Computed values

N2O adsorbed on Ru(0001) precovered with 4.9 C2H5 per nm², 1.02 nm² cell / r²SCAN+rVV10//rev-vdW-DF2 (remark: the same calculation in rev-vdW-DF2 missed its lab check on clean surfaces; the layer has a lower arrangement that the search missed; the search may have missed a lower arrangement of the layer) / adsorption energy (negative if bound) -1.50 eV
SnS-type SnGeSe2 monolayer, GeSe side up and SnSe side down, geometry optimization started from a polar phase / HSE06 on r²SCAN+rVV10 geometries (remark: not checked against measurements) / computed band gap 1.59 eV